First-principles data

| Compound | Functional | Remark | Result |
|---|---|---|---|
| rhombohedral GeTe(11-20) deposited on Lu₂O₃(110) | r²SCAN+rVV10 | - | work of separation 0.793 J/m²; shortest distance across 1.87 Å; interface dipole 1.72 eV |
| MgF₂(100) deposited on BaHfN₂(001), fit 2 | r²SCAN+rVV10 | - | work of separation 0.290 J/m²; shortest distance across 3.07 Å; interface dipole 0.448 eV |
| VIr₃(110) deposited on RuAl(110) | r²SCAN+rVV10 | - | work of separation 5.06 J/m²; shortest distance across 2.42 Å; contact potential 0.0957 eV |
| Pbcn W2C(101) on Fm-3m PbS(111) | r²SCAN+rVV10 | this method failed a lab check: work of separation | work of separation 2.20 J/m² |
| SiGe(110) deposited on Rb₂P₃(001) | r²SCAN+rVV10 | - | work of separation 0.420 J/m²; shortest distance across 3.41 Å; interface dipole 3.68 eV |
| Fm-3m SrF2(110) on F-43m InP(110) | r²SCAN+rVV10 | - | work of separation 0.762 J/m²; shortest distance across 2.24 Å; interface dipole -2.03 eV |
| SiC(111)B (F-43m) deposited on Be₂C(111) | r²SCAN+rVV10 | - | work of separation 2.71 J/m²; shortest distance across 1.75 Å; interface dipole -0.116 eV |
| NbRu(101) deposited on TiN(100) | r²SCAN+rVV10 | - | work of separation 3.18 J/m²; shortest distance across 2.17 Å; contact potential 1.63 eV |